Calculated properties

At the r²SCAN level, ThSiS (space group I4/mmm, tetragonal) shows an average interband ε₂ between 800 and 2500 nm of 6.8.